DFT results

We ran hybrid DFT (HSE06) on Ba3HfZrTiO9 (P3m1) (-1% biaxial strain in the (0001) plane) and found that its lowest optical phonon at the zone centre (negative if imaginary) is 85.91 cm⁻¹.